Calculated properties

r²SCAN on HSE06 geometries gives a Hf vacancy defect (Vac_Hf) in monoclinic hafnia (charge +1, spin 1/2, about C1 symmetry, nucleus: O with 2 O at 1.41 to 1.43 Å and 1 Hf at 2.68 Å, part of the defect, 3.16 Å from the atom with the most spin) (remark: a lower, rearranged state exists; the state is in doubt) a nuclear quadrupole coupling constant of ¹⁷O of 21.6 MHz and a Voronoi spin population of the atom of 0.006 electrons.
r²SCAN on HSE06 geometries gives a C–vacancy defect pair (C_Al–Vac_O) in α-aluminum oxide (charge 0, spin 1/2, about C1 symmetry, nucleus: O with 1 C at 1.47 Å and 3 Al at 1.94 to 2.13 Å, 1.47 Å from the atom with the most spin) (remark: this charge is never the stable one) a nuclear quadrupole coupling constant of ¹⁷O of -8.73 MHz and a Voronoi spin population of the atom of 0.043 electrons.
r²SCAN on HSE06 geometries gives an O–O defect pair (O_i–O_i) in quartz (silica) in P3_221 (charge +1, spin 1/2, about C2 symmetry, nucleus: O with 1 O at 1.16 Å, part of the defect and with the most spin, mean of 2 alike) a nuclear quadrupole coupling constant of ¹⁷O of 8.61 MHz and a Voronoi spin population of the atom of 0.510 electrons.
r²SCAN on HSE06 geometries gives a lanthanum–oxygen divacancy (Vac_La–Vac_O) in hexagonal lanthana (charge -2, spin 1/2, on the O site with 4 La at a mean 2.39 Å, about Cs symmetry, nucleus: O with 6 La at 2.65 to 2.88 Å, 5.11 Å from the atom with the most spin) a nuclear quadrupole coupling constant of ¹⁷O of 0.77 MHz and a Voronoi spin population of the atom of 0.031 electrons.
r²SCAN on HSE06 geometries predicts that a C–N defect pair (C_O–N_O) in beta-gallium(III) oxide (charge 0, spin 1/2, on the O site with 3 Ga at a mean 1.87 Å and the O site with 3 Ga at a mean 1.87 Å, about Cs symmetry, nucleus: O with 3 Ga at 1.84 to 1.96 Å, 3.11 Å from the atom with the most spin, mean of 2 alike) (remark: this charge is never the stable one) has a nuclear quadrupole coupling constant of ¹⁷O of 6.78 MHz and a Voronoi spin population of the atom of 0.033 electrons.
HSE06 gives a Cu atom occupying a Hf lattice site (Cu_Hf) in ordered Hf0.5Zr0.5O2 in Pc (polar orthorhombic phase, Hf and Zr in alternate (001) planes, charge -2, spin 1/2, about C1 symmetry, nucleus: O with 2 Zr at 1.95 to 2.05 Å and 1 Cu at 2.21 Å, 2.21 Å from the atom with the most spin) (remark: the sign means little, as η is near 1) a nuclear quadrupole coupling constant of ¹⁷O of 1.11 MHz and an asymmetry parameter η of 0.93.
r²SCAN on HSE06 geometries gives a C–vacancy defect pair (C_N–Vac_O) in sinoite (disilicon dinitride oxide) (charge +2, spin 1/2, about C1 symmetry, nucleus: O with 2 Si at 1.61 to 1.63 Å, 2.77 Å from the atom with the most spin) a nuclear quadrupole coupling constant of ¹⁷O of -4.84 MHz and a Voronoi spin population of the atom of 0.024 electrons.
r²SCAN on HSE06 geometries gives a vanadium atom occupying a Ga lattice site in InGaZnO4 (IGZO) in P2/m (Ga and Zn ordered in rows, charge +1, spin 1/2, about Cs symmetry, nucleus: O with 1 V at 1.71 Å and 2 Zn at 2.05 Å, 1.71 Å from the atom with the most spin) a nuclear quadrupole coupling constant of ¹⁷O of 2.13 MHz and a Voronoi spin population of the atom of -0.051 electrons.
r²SCAN on HSE06 geometries gives an As atom occupying a Zr lattice site (As_Zr) in monoclinic zirconium dioxide in P2_1/c (charge -2, spin 1/2, about C1 symmetry, nucleus: O with 3 Zr at 2.06 to 2.17 Å, 3.34 Å from the atom with the most spin) (remark: this charge is never the stable one; the sign means little, as η is near 1) a nuclear quadrupole coupling constant of ¹⁷O of -0.59 MHz.
r²SCAN on HSE06 geometries predicts that an O vacancy defect (Vac_O) in rutile titanium dioxide (charge 0, spin 1, about C1 symmetry, nucleus: O with 3 Ti at 1.87 to 2.03 Å, 2.03 Å from the atom with the most spin, the higher in isotropic coupling's size of 2 such) has a nuclear quadrupole coupling constant of ¹⁷O of 1.24 MHz and a Voronoi spin population of the atom of 0.009 electrons.
r²SCAN on HSE06 geometries predicts that a Cu–vacancy defect pair (Cu_Zn–Vac_Zn) in zincite (zinc oxide) (charge +1, spin 2, about C1 symmetry, nucleus: O with 3 Zn at 2.00 to 2.02 Å, 3.87 Å from the atom with the most spin) (remark: the ground state is unsure; sensitive to the k-mesh) has a nuclear quadrupole coupling constant of ¹⁷O of -7.44 MHz and a Voronoi spin population of the atom of 0.595 electrons.
r²SCAN on HSE06 geometries predicts that an oxygen–silicon divacancy (Vac_O–Vac_Si) in HfSiO4 (hafnium silicate) in I4_1/amd (charge -3, spin 1/2, about Cs symmetry, nucleus: O with 1 Si at 1.63 Å and 2 Hf at 2.19 Å, 2.19 Å from the atom with the most spin) has a nuclear quadrupole coupling constant of ¹⁷O of -3.31 MHz and a Voronoi spin population of the atom of 0.074 electrons.
r²SCAN on HSE06 geometries gives a S atom occupying an O lattice site (S_O) in bixbyite indium(III) oxide (charge +3, spin 1/2, about C1 symmetry, nucleus: O with 4 In at 2.20 to 2.26 Å, 2.78 Å from the atom with the most spin) (remark: this charge is never the stable one) a nuclear quadrupole coupling constant of ¹⁷O of -1.99 MHz and a Voronoi spin population of the atom of 0.135 electrons.
r²SCAN on HSE06 geometries gives a vacancy of O in cubic Y2O3 in Ia-3 (charge +1, spin 1/2, about C1 symmetry, nucleus: O with 4 Y at 2.21 to 2.37 Å, 2.21 Å from the atom with the most spin) a nuclear quadrupole coupling constant of ¹⁷O of 0.93 MHz and a Voronoi spin population of the atom of 0.049 electrons.